Computed values

Calculations on AgCuS₂C₂O₆F₆ in No. 146 with SevenNet-0+D3(BJ) (machine-learned potential) (remark: doubtful: the cell and its end members may not have kept one structure) yield an energy of mixing from AgSCO3F3 and CuSCO3F3 in the R-3 structure of 0.859 meV/atom.